PBEsol on HSE06 geometries predicts that substitutional Hf on the Si site adjacent to the O vacancy in alpha-quartz silicon dioxide [No. 154] (charge +1, spin 1/2, about C1 symmetry, nucleus: O with 2 Si at 1.59 to 1.65 Å, 1.59 Å from the atom with the most spin) (remark: this charge is never the stable one) has an isotropic ¹⁷O hyperfine coupling a of -52.7 MHz, an axial ¹⁷O hyperfine coupling b (A∥ = a + 2b) of -12.3 MHz, a quadrupole coupling eQVzz/h of ¹⁷O of -4.88 MHz and a net spin on the atom (in its Voronoi cell) of 0.080 electrons.
r2SCAN on HSE06 geometries predicts that substitutional C on the O site in ferroelectric orthorhombic hafnium dioxide (charge -1, spin 1/2, on the O site with 4 Hf at a mean 2.18 Å, about C1 symmetry, nucleus: O with 3 Hf at 2.09 to 2.12 Å, 4.26 Å from the atom with the most spin) (remark: the electron may be partly the host's own; in a test radical the isotropic part was over 25% off the all-electron value) has an isotropic ¹⁷O hyperfine coupling a of -10.6 MHz and an axial ¹⁷O hyperfine coupling b (A∥ = a + 2b) of -3.03 MHz.
PBEsol on HSE06 geometries predicts that substitutional Mg on the Al site adjacent to H in an interstitial position in corundum (aluminium oxide) (charge +1, spin 1/2, about C1 symmetry, nucleus: O with 3 Al at 1.88 to 1.99 Å, with the most spin) (remark: this charge is never the stable one) has an isotropic ¹⁷O hyperfine coupling a of -26.4 MHz, an axial ¹⁷O hyperfine coupling b (A∥ = a + 2b) of -87.6 MHz, a quadrupole coupling eQVzz/h of ¹⁷O of -7.88 MHz and a net spin on the atom (in its Voronoi cell) of 0.568 electrons.
r2SCAN on HSE06 geometries predicts that substitutional Sn on the In site adjacent to the Ga vacancy in monoclinic IGZO [No. 10] (Ga and Zn ordered in rows, charge -1, spin 1/2, on the In site with 6 O at a mean 2.19 Å, about C1 symmetry, nucleus: O with 2 Ga at 1.91 Å and 1 Zn at 1.99 Å, 2.59 Å from the atom with the most spin) (remark: in a test radical the isotropic part was over 25% off the all-electron value) has an isotropic ¹⁷O hyperfine coupling a of -7.75 MHz and an axial ¹⁷O hyperfine coupling b (A∥ = a + 2b) of -9.04 MHz.